Simulation summary

* Mo(110) (bare) against a-Si₃N₄ terminated by NH₂ at 4.3 per nm² and NH at 4.3 per nm², initial uptake of MoO2Cl2 after the inhibitor CF3COOH (100 Pa; a full layer wherever it stays), p_precursor = 10 Pa: transition-state theory on optB88-vdW//r2SCAN+rVV10 (no better than guessing on published processes) (remark: r2SCAN+rVV10 missed its lab check on sticking probabilities; first steps on ideal surfaces, not a film's selectivity; one patch of a glass that a learned potential made; the limits are for a further step that takes 1 s or no time; the slab has a lower form; this approach missed its lab check on selectivity; uptake on Mo(110) is rough; uptake on Si3N4 may be too high) lower limit of log10 of the uptake rate on Mo(110) over that on Si3N4 (250 °C) 3.6, lower limit of log10 of the uptake rate on Mo(110) over that on Si3N4 (400 °C) -0.2, upper limit of log10 of the uptake rate on Mo(110) over that on Si3N4 (250 °C) 9.5, upper limit of log10 of the uptake rate on Mo(110) over that on Si3N4 (400 °C) 8.5